- surface-hydroxylated m-ZrO<sub>2</sub>(-111) (4.5 OH_br/nm²), Zr atom (in C6H18N3O3Zr; bonded to 3 N, and to 2 O of the surface) of the adsorbed product of the step O-Zr(NMe2)3* + O3 → O-Zr(NMe2)2(NMeCH2-OOOH)* (earlier: Zr(NMe2)4 binds at O-H and loses NMe2 as HNMe2), at a coverage of 0.75/nm²: HSE06 ΔSCF on r2SCAN+rVV10 geometries (remark: its lab check passed, but had no case like this; the product may have lower forms; less sure for a transition metal in a compound) Zr 3d5/2 chemical shift referenced to the substrate's own Zr 3d5/2 line -0.71 eV
- amorphous SiO<sub>2</sub> surface with Si-CH<sub>3</sub> species at an areal density of 4.1 nm⁻², Zr atom (in a molecule with no bond to the surface; bonded to 4 N) of intact adsorbed Zr(NMe2)4, at a coverage of 0.69/nm²: PBEsol ΔSCF on r2SCAN+rVV10 geometries (remark: not checked against measurements; one small patch, and a learned potential made the glass; less sure for a transition metal in a compound) core-level Zr 3d5/2 binding-energy shift (relative to Zr bonded to 4 N in gaseous Zr(NMe2)4) -0.70 eV